{"compound": "CdZn2S2Se", "space_group": "I-4m2", "system": "(100) surface, 4.0 Å film", "method": "PET-MAD-S 1.6 (machine-learned potential)", "surface energy [J/m²]": 0.39}
{"compound": "orthorhombic Nb-Mo compound NbMo2 (010) surface", "space_group": "Fmmm", "system": "6.8 Å film", "method": "PBE", "remark": "doubtful: it includes the strain energy of another functional's geometry", "surface energy [J/m²]": 2.69}
{"compound": "rhombohedral Au-In-Sn compound Au2In3Sn (10-11) surface", "space_group": "R-3m", "system": "12.0 Å film", "method": "vdW-DF-C09", "remark": "doubtful: it includes the strain energy of another functional's geometry", "surface energy [J/m²]": 0.89}
{"compound": "rhombohedral ordered In0.5Ga0.5Te (11-20) surface", "space_group": "R-3m", "system": "6.4 Å film", "method": "PBEsol", "surface energy [J/m²]": 0.42}
{"compound": "cubic K3Sb (110) surface", "system": "5.9 Å film", "method": "PET-MAD-S 1.6 (machine-learned potential)", "surface energy [J/m²]": 0.25}
{"compound": "1T-PdTe2 (10-10) surface", "system": "7.1 Å film", "method": "PBE", "surface energy [J/m²]": 0.26}
{"compound": "monoclinic platinum palladium silicide (PtPdSi2)", "space_group": "P2_1/m", "system": "(010) slab, 5.3 Å film", "method": "PBEsol", "surface energy [J/m²]": 1.65}
{"compound": "tetragonal WGeSi (110) surface", "space_group": "I4mm", "system": "7.0 Å film", "method": "PBE", "surface energy [J/m²]": 1.91}
{"compound": "trigonal ordered Sc0.5Al0.5N (11-20) surface", "space_group": "P3m1", "system": "8.3 Å film", "method": "PBE", "surface energy [J/m²]": 1.37}
{"compound": "rhombohedral AlBSb2 (11-20) surface", "space_group": "R3m", "system": "8.0 Å film", "method": "r2SCAN+rVV10", "remark": "doubtful: it includes the strain energy of another functional's geometry", "surface energy [J/m²]": 0.66}
{"compound": "Sn3Si", "space_group": "I-42d", "system": "(110) surface, 5.6 Å film", "method": "rev-vdW-DF2", "remark": "doubtful: it includes the strain energy of another functional's geometry", "surface energy [J/m²]": 0.45}
{"compound": "Cu2HgZn", "space_group": "Pmmm", "system": "(110) surface, 4.3 Å film", "method": "PW91", "remark": "doubtful: it includes the strain energy of another functional's geometry", "surface energy [J/m²]": 0.79}
{"compound": "Pd2GeSi", "space_group": "Pmma", "system": "(100) surface, 9.8 Å film", "method": "PBE", "surface energy [J/m²]": 0.61}
{"compound": "β-FeB", "space_group": "Pnma", "system": "(001) surface, 5.9 Å film", "method": "PET-OMat-S (machine-learned potential)", "surface energy [J/m²]": 2.82}
{"compound": "tetragonal LaSi2TaO8 (100) surface", "space_group": "I-4m2", "system": "6.9 Å film", "method": "r2SCAN", "surface energy [J/m²]": 0.58}
{"compound": "L11 PdPt (11-20) surface", "system": "8.4 Å film", "method": "LDA", "remark": "doubtful: it includes the strain energy of another functional's geometry", "surface energy [J/m²]": 2.61}